Formula & Space group & Case & Method & Result \\
\hline
ordered Mg0.25Hg0.25Zn0.5S & No. 82 & temperature: 300 & DFT-r2SCAN & κph ∥ c (300 K, BTE, r2SCAN) 2.98 W/(m K) \\
chalcopyrite CuGaS2 & - & temperature: 600, bands: hse06, carriers: electrons, doping: 19 & strained cells' levels (r2SCAN, without spin-orbit coupling) & electron DP constant 7.3 eV \\
Ca3YIn4 & P4/mmm & - & DFT-r2SCAN & formation energy -0.59 eV atom⁻¹ \\
Zr2NiSi (zirconium nickel silicide) & No. 38 & - & DFT-r2SCAN & mean atomic volume 17.4 Å^3/atom \\